First-principles data

Task: estimate the r²SCAN result for a C dangling bond (backed by three C) with added H near the interface of SiO2 on diamond(111) (0.9 Å into the diamond from interface 2) (remark: one site in one model; a lower structure may be missing; not checked against measurements).
Answer: binding energy (positive if bound) relative to interstitial H 3.0 Å into the diamond (Fermi level at the VBM of diamond) 6.00 eV, binding energy (positive if bound) relative to interstitial H 3.0 Å into the diamond (Fermi level at mid-gap of diamond) 6.95 eV and binding energy (positive if bound) relative to interstitial H 3.0 Å into the diamond (Fermi level at the CBM of diamond) 4.27 eV